DFT results

- Mg diffusing along a symmetric Σ5 (310)[001] tilt boundary in BCC molybdenum: RPBE (remark: the same calculation in r2SCAN missed its lab check) ΔE_seg (reference: most stable solute site in bulk Mo, negative = segregation favored) -0.22 eV